Computed values

compound, space group, system, theory, remark, theoretical band gap [eV]
ReTl2Cl2Br4, C2/m, "(1 1 0) surface, 5.7 Å film", HSE06, not the ground state, 2.48
SnGeSe3, P21/c, -, GLLB-SC, -, 1.41